* Sn cluster of 5 atoms on β-Si₃N₄(101̄0) carrying 4.5 NH₂/nm² and 4.5 NH/nm², lowest in energy among the flat-lying isomers: r2SCAN+rVV10 shortest Sn-Sn distance in the cluster 2.78 Å, shortest distance to a surface N atom 2.41 Å, net Bader charge of the cluster -0.02 e, Hirshfeld net spin population N↑ − N↓ of the cluster 0.1 Bohr magnetons, cluster adhesion energy referenced to the unrelaxed gas-phase cluster in its supported shape (positive means bound) 1.55 eV
* aqueous cleavage of the Si-O bond of Si(OH)3-OB(OH)3⁻ (a cluster model of borosilicate glass) by HF with HCl, reactants plus 3 explicit H2O, preformed etchant complex conc. 1 M, associative mechanism: B3LYP-D4/C-PCM (remark: this method missed its lab check) G(top) − G(bottom) at 25 °C for the two points that set the ωB97M-V barrier 59.4 kJ/mol
* amorphous gallium-zinc oxide (5:1 Ga:Zn), O atom (neighbours Ga at 1.91 Å (which has 4 O), Zn at 2.03 Å (4 O), Ga at 2.13 Å (5 O), Ga at 2.21 Å (5 O); 3.1 Å from the defect) at an O vacancy (charge +2; the missing O was bonded to 2 Ga and 1 Zn; nearest metals Zn at 2.2 Å, Ga at 2.4 Å, Ga at 2.9 Å, Zn at 3.3 Å and Ga at 3.3 Å), 1 eV broadening applied, energy calibrant: measured ZnO peak: r2SCAN with a full core hole (remark: not checked against measurements; a learned potential made the glass; includes a lasting rearrangement of the glass) σ_peak (O K-edge absorption, 1st of 3 peaks) 1.67 Mb, maximum cross-section σ_max of O K-edge absorption peak 2 of 3 0.69 Mb, σ_abs at the 3rd of 3 O K-edge peaks 0.66 Mb
* one O2 molecule on free-standing graphene with a six-atom hole (one ring): r2SCAN+rVV10 (remark: r2SCAN+rVV10 missed its lab check on the few such cases measured; one such state, which may not be the lowest) dissociative chemisorption energy with respect to the gas-phase reference -8.92 eV
* clean (101̄0) surface of AlN, Cl atom (bonded to Cl, and to Al of the surface) of intact adsorbed Cl2, at a coverage of 1.08/nm²: r2SCAN on r2SCAN+rVV10 geometries (remark: at best metastable, as a reacted form is lower; less sure, as electrons probably drifted into a level that the hole pulls down) Bader charge on core-ionised Cl, counting the hole's positive charge 0.16 e, Bader electrons gained by the adsorbate upon core-hole creation (overestimates the charge transfer) 0.42
* Zn₇MgSe₈ (space group #216), Ti at an interstitial site (Tiᵢ), ordered phase of the alloy, optimal growth conditions for incorporation, Ti chemical potential -0.95 eV relative to its elemental reference: r2SCAN with HSE06 band edges (remark: a lower state may be missing; not checked against measurements) formation energy in the +2 charge state with the Fermi level at the valence band maximum -0.64 eV, formation energy in the +1 charge state with the Fermi level at the valence band maximum 0.85 eV, defect formation energy at mid-gap 1.86 eV
* bare GeO₂(110) in the rutile structure, ordered monolayer of the phosphonic acid C8H19O3P (R-PO(OH)2 → RPO3H* + H*, R = octyl, H* on a surface anion): BEEF-vdW on rev-vdW-DF2 geometries (remark: not checked against measurements; sensitive to the slab's thickness; a small difference, which magnifies errors; at one density or more, not every molecule is bonded to the surface; at one density or more, a proton has passed between the heads, so the equation gives their average form) ΔE per added molecule (3.74 → 4.20 molecules/nm², ΔE < 0 favorable) -2.8 eV
* m-HfO₂, Nb–Mg complex (Nb_Hf–Mg_Hf), charge 0, spin 1/2, about C1 symmetry, nucleus: Nb with 7 O at 1.84 to 2.31 Å, part of the defect, 4.24 Å from the atom with the most spin: HSE06 hybrid DFT (remark: not checked against measurements; this charge is never the stable one) CQ(⁹³Nb) -52.1 MHz, ηQ 0.53
* one adsorbed Ti atom on a (111)-oriented Rh substrate compressed by 3% along both in-plane directions: RPBE (remark: not checked against measurements) lowest hopping diffusion barrier 0.246 eV
* antiparallel bilayer of H-WTe2 on PtS2 midway between AbC AcA and AbC BaB stacking, atomic planes listed from the bottom, A/B/C for anions, layers strained to share one in-plane unit cell: rev-vdW-DF2 (remark: not checked against measurements; sensitive to the choice of valence shells) energy relative to AbC AcA stacking 38.33 meV per unit cell, interlayer distance between facing atomic planes 3.241 Å
* amorphous InGaZnO_x (In/Ga/Zn molar ratio 1/3/6), Zn atom (bonded to 4 O; 3.10 Å from the defect) at interstitial H (charge -1; as H on metal; nearest metals Zn at 1.6 Å, Zn at 1.8 Å, Ga at 2.5 Å, Zn at 3.1 Å and In at 3.2 Å): LAK on r2SCAN geometries (remark: such values missed their lab check; a learned potential made the glass; usually not the lowest form at this charge) ⁶⁷Zn NQCC (C_Q) 16.5 MHz
* gaseous GaMe2(OCH2CF3), name: dimethyl(2,2,2-trifluoroethoxo)gallium: G0W0@ωB97X-D3(BJ)//ωB97X-D3(BJ) (remark: not checked against measurements) binding energy of occupied level 20, counted from the highest, with levels of like energy grouped 26.2 eV, binding energy of occupied level 21, counted from the highest, with levels of like energy grouped 30.8 eV, binding energy of occupied level 22, counted from the highest, with levels of like energy grouped 38.0 eV, binding energy of occupied level 23, counted from the highest, with levels of like energy grouped 40.7 eV
* Si₃H₈(ads) → SiH₃SiH₂(ads) + SiH₃(ads) on the Si-terminated (101̄2) surface of NbSi₂ at a N(CH₃)₂ precoverage of 3.9 nm⁻², supercell area of 1.53 nm²: RPBE//rev-vdW-DF2 (remark: the surface itself rearranges; the layer rearranges into a higher form than its reference, and a lower one may exist; an adsorbed state may be short-lived; only an estimate, as no saddle converged) reverse activation energy relative to the separately adsorbed products 1.57 eV
* O in place of one Ti atom 2.2 Å below the TiN(100) surface, O relaxes off the site: rev-vdW-DF2 (remark: run without spin, though it may be magnetic) nearest-neighbor O–Ti distance 2.14 Å
* a single In adatom on bare Ge(100), with buckled dimers (p(2×2)): DFT (PBEsol) (remark: the same calculation in r2SCAN+rVV10 missed its lab check on barriers; the search for paths was incomplete) lowest hopping diffusion barrier 0.165 eV, second-lowest directional hopping barrier for surface diffusion 0.240 eV
* Ta (space group P42/mnm), Be migration by the interstitial mechanism: r2SCAN meta-GGA (remark: not checked against measurements; activation energies built on it missed their lab check) migration barrier in all three dimensions 0.92 eV
* MgSiO₃ in non-crystalline form, one He atom, at one cell's bottleneck, in a ring of 1 Mg, 4 Si and 5 O atoms, centred 1.71 Å from the nearest atom of the undisturbed glass, closest contact He to O 2.12 Å: transition-state theory on r2SCAN+rVV10 (remark: not checked against measurements; a learned potential made the glass; uncertain by an order of magnitude or more; a real film may be far more permeable) log10 of that cell's dilute-gas permeability in mol/(m s Pa) at 25 °C -30.9, log10 of that cell's dilute-gas permeability in mol/(m s Pa) at 200 °C -24.4, log10 of that cell's dilute-gas permeability in mol/(m s Pa) at 400 °C -21.2, log10 of that cell's dilute-gas permeability in mol/(m s Pa) at 900 °C -17.8
* amorphous Al2O3 on amorphous InGaZnO4, Al atom (bonded to 4 O at 1.74 to 1.79 Å; 2.2 Å from the defect's centre; 0.1 Å into the amorphous InGaZnO4 from the interface) at an O vacancy (charge 0; 0.2 Å into the amorphous InGaZnO4 from the interface) in a stack: r2SCAN ΔSCF on HSE06 geometries (remark: atoms' shifts narrowly missed their lab check; one small model of the interface; the frozen core made Al's shifts 12% off in test molecules) Al 2p BE shift vs. the same atom without the defect 0.09 eV
* amorphous InGaZnO_x (In/Ga/Zn molar ratio 1/1/2), O atom (bonded to 1 In, 1 Ga and 1 Zn; 3.13 Å from the defect) at an O vacancy (charge 0; the missing O was bonded to 1 In and 2 Zn; nearest metals Zn at 1.6 Å, Zn at 1.6 Å, In at 2.1 Å, Zn at 2.8 Å and In at 3.0 Å): HSE06 on r2SCAN geometries (remark: such values missed their lab check; a learned potential made the glass) electric quadrupole coupling constant C_Q of the O-17 nucleus -5.37 MHz
* Pt (space group #225), freestanding 0.68 nm (111) film, 3 layers of atoms, upper face decorated with ordered oxygen adatoms (7.5 nm⁻²), J ∥ [101̄], T = 300 K: PBEsol + non-self-consistent spin-orbit coupling (remark: not checked against measurements) ballistic electrical conductance per unit width with a rigid -0.2 eV shift of the Fermi level 8.57 G₀/nm, ballistic electrical conductance per unit width with a rigid -0.1 eV shift of the Fermi level 7.95 G₀/nm, ballistic electrical conductance per unit width with a rigid +0.1 eV shift of the Fermi level 8.88 G₀/nm, ballistic electrical conductance per unit width with a rigid +0.2 eV shift of the Fermi level 8.24 G₀/nm
* tantalum interstitial in amorphous SiO₂, total charge 0, sample mean over the set of cells: r2SCAN meta-GGA (remark: a learned potential made the glass) QTAIM charge of Ta at the transition state of migration 1.36 e, total spin moment at the transition state (TS) of the hop 1 Bohr magnetons, NN distance of Ta (migration transition state, TS) 1.95 Å, host strain energy at the saddle point of the hop 9.07 eV
* A-La₂O₃, Si–N complex (Si_La–N_O), charge +3, spin 1/2, on the O site with 4 La at a mean 2.39 Å, about C1 symmetry, nucleus: O with 1 N at 1.36 Å and 4 La at 2.71 to 3.03 Å, 1.36 Å from the atom with the most spin: PBEsol on HSE06 geometries isotropic ¹⁷O HFCC -12.7 MHz, A_dip(¹⁷O) (A∥ = A_iso + 2A_dip) -47.0 MHz, eQV_zz/h at the ¹⁷O nucleus -10.6 MHz, atomic spin population (Voronoi partitioning) 0.286 electrons
* wurtzite GaN alloyed with Ca and Si at 16.7% and 16.7% of the cation sites, respectively, (0001) film with εxx = εyy = +2% in the film plane, one Ga₃₂Ca₈Si₈N₄₈ SQS supercell, all dipoles reversed together via the layered hexagonal structure: r2SCAN+rVV10 transition-state cell volume normalized per cation site 22.83 Å³, c/a ratio at the transition state 1.470, theoretical electronic band gap (at the transition state) 1.55 eV
* rutile MgF2 (space group P42/mnm), Nb on Mg's site: r2SCAN with HSE06 band edges (remark: an unsure finite-size correction; such peaks were too low in GaN) vertical emission energy for radiative electron capture by the +2 state 3.63 eV
* monoclinic ZrO₂, O–Ta complex (Oᵢ–Ta_Zr), charge 0, spin 1/2, about C1 symmetry, nucleus: Zr with 7 O at 2.06 to 2.30 Å, 3.12 Å from the atom with the most spin: PBEsol on HSE06 geometries (remark: this charge is never the stable one; the isotropic part lacks core polarization) ⁹¹Zr anisotropic hyperfine coupling constant b (A∥ = a + 2b) 0.19 MHz
* CH₃C(C)(CH₃)NH₂ on W(110): r2SCAN+rVV10//rev-vdW-DF2 (remark: the same calculation in rev-vdW-DF2 missed its lab check) E_form (ref. CH₄(g), NH₃(g), H₂(g)) 1.39 eV
* hydroxylated α-Al₂O₃(11̄02) with 4.1 terminal and 4.1 bridging OH per nm², ordered monolayer of the aminosilane C8H21NSi (O-H* + R-SiMe2(NMe2) → O-SiMe2R* + HNMe2, R = butyl), 2.74 × 10¹⁴ molecules/cm², 2 per cell: r2SCAN+rVV10 on rev-vdW-DF2 geometries (remark: not checked against measurements) per-molecule reaction energy ΔEr (from the uncoated surface and gaseous reactant, ΔEr < 0 favorable) -1.16 eV
* the transition state of the gas-phase silylation Ir(acac)(cod) + SiH2Cl2 → Ir(SiHCl2)(cod) + Hacac, singlet path, step 2 of 2; Hacac: acetylacetone (enol), acac: acetylacetonate, cod: 1,5-cyclooctadiene: ωB97X-D3(BJ) d(H–O) for the bond formed by the reaction 1.56 Å, Mayer bond order of the new H–O bond made by the reaction 0.09
* reaction SiH3CH3* → CH3* + SiH3* on Si-terminated tetragonal MoSi2(112) precovered with 6.5 CH3 per nm², supercell area of 1.24 nm²: rev-vdW-DF2 (remark: the layer has a lower arrangement that the search missed; the barrier may be far too high, as the path may not begin at the reactant's lowest pose; the surface itself rearranges; counts from the reactant's rearranged layer; the top may be too high, as its layer is in a higher form than the reactant's; may include a further rebuilding of the surface) C-Si bond length in the transition state (breaking bond) 2.24 Å, abs(ν_imag) at the TS, rigid slab 235 cm⁻¹, Q_ads^TS (Bader, net) -0.20 e, ZPE correction to the forward barrier -0.02 eV
* TiI₄ on the Si-terminated (111) facet of TiSi₂ (C54 structure) after preadsorption of 3.7 N(CH₃)₂ per nm², supercell area of 1.36 nm²: RPBE//rev-vdW-DF2 (remark: the same calculation in rev-vdW-DF2 missed its lab check on clean surfaces) Ead (negative = bound) 0.06 eV
* H interstitial close to the Ge(001)/HfO₂ interface, 0.2 Å into the amorphous HfO2 from interface 1, the upper (001) face of Ge against HfO2, bonded to 1 O at charge +1, bonded to 1 O at charge -1: HISS (remark: one site in one model; includes a wider rearrangement of the stack; the H stays a proton, with its electrons on the stack's own atoms; not converged with the cell's size; the same calculation in HSE06 missed its lab check) trap energy ET − EV for the +1/-1 transition, referenced to the Ge valence band 0.92 eV
* Ge on In's site near the interface of amorphous HfO2 on amorphous In3GaZn2O8, 0.7 Å into the amorphous In3GaZn2O8 from interface 2, at a site bonded to 6 O, Fermi level at the VBM of amorphous In3GaZn2O8, against Ge and tetragonal In: r2SCAN meta-GGA (remark: one site in one model; not checked against measurements) formation energy for a defect charge of +1 -0.81 eV, formation energy for a defect charge of -1 3.92 eV